Calculated properties

Compound & Space group & Case & Method & Remark & Result \\
\hline
Y2Se2Te & Immm, orthorhombic & - & HSE06 & - & bulk modulus 42 GPa \\
CsHSe & - & slab model of the (100) surface, ~10 Å thick, indexed on the ordered crystal's axes, outermost Cs replaced by Rb & TASK & doubtful: the result may have an error that comes from the set-up or the analysis & calculated smallest direct gap 4.276 eV \\
BaAu2F12 & P-4m2, tetragonal & - & mBEEF & doubtful: it includes the strain energy of another functional's geometry & formation energy -1.73 eV per atom \\
palladium silicide (Pd2Si) & P31m, trigonal & - & r²SCAN & - & lattice constant a 6.460 Å; lattice constant c 3.516 Å \\